Calculated properties

- RbHB2P2O9 (P21/c), T = 600 K: r²SCAN κ_L 1.3 W/m-K, lattice contribution to thermal conductivity in the isotopically pure limit 1.3 W/m-K, lattice contribution to the thermal conductivity with 100 nm grains 1.3 W/m-K, lattice thermal diffusivity α_L 0.48 mm²/s, volumetric heat capacity at constant volume 2.73 MJ/(m³ K), heat-capacity-weighted anharmonic phonon linewidth as a percentage of frequency 6.8
- WCa3O6 (C2/m), positive charge carriers (holes): HSE06 with spin–orbit coupling (remark: The holes are so heavy that they may hop rather than move in bands, which the calculation assumes) thermopower at 900 K for a doping level of 1e+18 cm⁻³ 888 uV/K, thermopower at 900 K for a doping level of 1e+19 cm⁻³ 689 uV/K, thermopower at 900 K for a doping level of 1e+20 cm⁻³ 491 uV/K, thermopower at 900 K for a doping level of 1e+21 cm⁻³ 292 uV/K
- In4Sr (I4/mmm): r²SCAN (remark: has imaginary modes) phonon ω_min (imaginary modes negative) -21 1/cm, largest phonon frequency in the Brillouin zone 183 1/cm
- PdRuY2 (P4/mmm): r²SCAN resistivity ρ at 300 K 11.0 μΩ cm
- ZnCaSrSbP (Cmc21): r²SCAN+rVV10 root-mean-square displacement of Sr along one axis at 0 K 0.044 Å, root-mean-square displacement of Ca along one axis at 0 K 0.057 Å, root-mean-square displacement of Zn along one axis at 0 K 0.050 Å, root-mean-square displacement of Sb along one axis at 0 K 0.040 Å, root-mean-square displacement of P along one axis at 0 K 0.053 Å
- Sc2Se3 (C2/c), T = 600 K: r²SCAN κ_L 2.0 W/m-K, lattice contribution to thermal conductivity in the isotopically pure limit 2.0 W/m-K, lattice contribution to the thermal conductivity with 100 nm grains 1.5 W/m-K, lattice thermal diffusivity α_L 1.2 mm²/s, volumetric heat capacity at constant volume 1.69 MJ/(m³ K), heat-capacity-weighted anharmonic phonon linewidth as a percentage of frequency 3.8
- Sr3B2Se6 (C2/c): r²SCAN+rVV10 average self-force constant of Sr 65 N/m, average self-force constant of B 241 N/m, average self-force constant of Se 133 N/m
- HfTiO4 (Cmmm), electrons: r²SCAN with spin–orbit coupling thermopower at 300 K for a doping level of 1e+18 cm⁻³ -579 uV/K, thermopower at 300 K for a doping level of 1e+19 cm⁻³ -386 uV/K, thermopower at 300 K for a doping level of 1e+20 cm⁻³ -226 uV/K, thermopower at 300 K for a doping level of 1e+21 cm⁻³ -116 uV/K